Simulation summary

formula	method	work of separation [J/m²]	shortest distance across [Å]	interface dipole [eV]
RbO(011) [Immm]/BN(0001) [P63/mmc]	r2SCAN+rVV10	0.240	3.24	-0.122